{"compound": "CaGaAlSe₂S₂", "space_group": "No. 4", "method": "LDA", "heat of formation [eV atom⁻¹]": -1.17}
{"compound": "InB₃N₃As", "space_group": "No. 156", "method": "PBEsol", "heat of formation [eV atom⁻¹]": -0.07}
{"compound": "Sr₂PdCuP₂", "space_group": "No. 187", "method": "PBEsol+SOC", "density of states within about 0.2 eV of the Fermi energy [states/eV per atom]": 0.228}
{"compound": "InGaAl2Sb2As2", "space_group": "Cm", "system": "+2.4% uniaxial strain along [010]", "method": "r²SCAN", "E_strained − E_unstrained [meV per atom]": 4.137, "longitudinal stress in uniaxial tension (+) or compression (−) [GPa]": 1.995}
{"compound": "MgAgSe2O6", "space_group": "C2/m", "system": "+1.2% uniaxial strain along [100]", "method": "PBEsol", "lowest zone-centre optic mode frequency (negative when imaginary) [cm⁻¹]": 98.67}
{"compound": "LaPt₄Pd", "space_group": "No. 187", "method": "PET-MAD-S 1.6 (machine-learned potential)", "lowest zone-centre optic mode frequency (negative when imaginary) [cm⁻¹]": 49.32}
{"compound": "2H-ScCuO2", "space_group": "P63/mmc", "system": "-2% uniaxial strain along [1-100]", "method": "LDA", "calculated Eg [eV]": 2.21, "expt.": "unstrained ScCuO2 (phase not stated): band gap 3.5 eV"}
{"compound": "NiAuPb₂", "space_group": "No. 164", "system": "-3.6% isotropic strain within the (101̄0) plane", "method": "vdW-DF2", "density of states within about 0.2 eV of the Fermi energy [states/eV per atom]": 0.608, "⟨vF⟩ [10⁵ m/s]": 6.540, "average of the two in-plane principal stresses (tension taken as positive) [GPa]": -2.158}
{"compound": "InGa3SbAs3", "space_group": "Amm2", "system": "at 2 GPa", "method": "r²SCAN", "longest Ga–X distance (X = first-shell neighbor) [Å]": 2.619, "volumetric strain [%]": -2.928}
{"compound": "Li₂LuO₆I", "space_group": "No. 148", "system": "under 8 GPa pressure", "method": "HSE06", "calculated Eg [eV]": 5.20}
{"compound": "CdCuTeF", "space_group": "No. 129", "method": "LDA", "cell volume per atom [Å³ per atom]": 16.8}
{"compound": "RbCd4P2As", "space_group": "P4/mmm", "method": "sX-LDA", "cell volume per atom [Å³ per atom]": 25.2}